Calculated properties

Crystal; Symmetry; Case; Functional; Remark; Result; experiment
Sr2TiNbB8; Immm, No. 71; -; PET-OMat-S (machine-learned potential); -; formation energy from the elements -0.41 eV/atom; -
NbCrPt6; P4/mmm; Mo substituting for Cr, 1 in 4; HSE06; doubtful: it includes the strain energy of another functional's geometry; substitution energy 1.29 eV; -
(100)-oriented LaIrSn3 surface; I4mm, No. 107; film 7.1 angstroms in thickness; PET-OMAD-S (machine-learned potential); -; E_surf 0.79 J/m2; -
GeBi2Te4; R-3m, No. 166; substitutional Ta on the Ge site, 1 out of 4; HSE06; -; "theoretical maximum gap around the Fermi energy 0.448 eV; theoretical E_LUMO − E_HOMO 0.091 eV; net μ_spin per cell 3 μB; maximum local spin moment 1.825 μB"; undoped GeBi2Te4 (trigonal, R-3m): band gap 0.19 eV
Ba2Pd6BAs; C2/m, No. 12; neutral interstitial H atom, periodic cell with 30 atoms; r2SCAN+SOC; -; density of electronic states g(E) within roughly 0.4 eV on either side of the Fermi level 0.460 states/eV per atom; -
YScO3; Pmn21; -; PBEsol; -; bulk modulus B 159 GPa; -
(11-20)-oriented K3LaBr6 surface; R-3, No. 148; film 16.5 angstroms in thickness; PBEsol; -; ionization energy 6.21 eV; -
Mg2Ti3AlS8; R-3m, No. 166; substitutional Au on the Mg site, 1 out of 4; MS1; doubtful: it includes the strain energy of another functional's geometry; substitution energy 2.36 eV; -
La2W3O12; C2/c, No. 15; substitutional Sc on the La site, 1 out of 4; vdW-DF2; doubtful: it includes the strain energy of another functional's geometry; substitution energy 1.61 eV; -
(110)-oriented triclinic CuWO4 surface; -; film 6.9 angstroms in thickness; HISS; "not the ground state; doubtful: this k-mesh is coarse for a metal"; EA 4.78 eV; -
(001)-oriented ScBiO3 surface; P2_1/c, No. 14; film 7.5 angstroms in thickness; r²SCAN; -; ionization energy 5.97 eV; -
Sc8As3PSe4; R-3m, No. 166; substitutional Cl on the Se site (site 1 of 2), 1 out of 8; PBEsol; -; substitution energy 0.52 eV; -